DFT results

compound  case  method  remark  result
vacuum-separated HfO₂ (100) slab containing 6 cation planes and constructed from the nonpolar orthorhombic structure (space group Pbcn)  indices w.r.t. 4.9×5.7×5.2 Å cell, O swapped for 2 F on both sides, 1× per side per 30 Å²  PBEsol on r2SCAN+rVV10 geometries  not checked against measurements  surface energy (mean of both faces, relative to the crystal and free HF and H2O at 0 K) 0.5 J m⁻²; ΔE vs. bulk m-phase (P21/c) and free HF and H₂O at 0 K 287.6 meV per cation; E_rel of the parent crystal (reference: bulk monoclinic P21/c) 133.1 meV per cation; oxygen-to-fluorine substitution energy of the bare film per O replaced by 2 F (reactant HF, byproduct H₂O, negative if favorable) -2.654 eV; vacuum-level difference ΔE_vac between the two sides (absolute value) 0.00 eV
vacuum-separated ZrO₂ (110) slab containing 4 cation planes and constructed from the nonpolar orthorhombic structure (space group Pbcn)  hkl in the 5.0 × 5.6 × 5.2 Å cell setting, 2 H₂O/39 Å² adsorbed on each face  PBEsol on r2SCAN+rVV10 geometries  the same calculation in r2SCAN+rVV10 missed its lab check; the Pbcn crystal isn't quite a minimum; it may have no barrier to the lower form; only metastable  surface energy (mean of both faces, relative to the crystal and free H2O at 0 K) 0.0 J m⁻²; adsorption energy per H₂O relative to the bare film (negative if favorable) -1.669 eV